DFT results

crystal; system; method; remark; result
a single Ru adatom on one layer of pseudomorphic Cu on Ru(0001); -; RPBE; "the same calculation in r2SCAN+rVV10 missed its lab check on metal adatoms; the adatom is metastable, as it's lower once it enters or rearranges the surface; it's partly embedded in the top layer; the added element's arrangement is assumed"; atomic adsorption energy with respect to the isolated atom (negative means binding) -3.255 eV
perovskite phase of GdScO3; (001) film at -3% biaxial strain, space group P21/m, pseudocubic axes a ≤ b, single domain at 0 K and fixed strain; DFT (LDA); not checked against measurements; "mean static relative permittivity 25.8; through-thickness static relative permittivity 30.4; ε_a(0) 19.0; static relative permittivity along the b axis 28.2; static permittivity ε_c 30.3"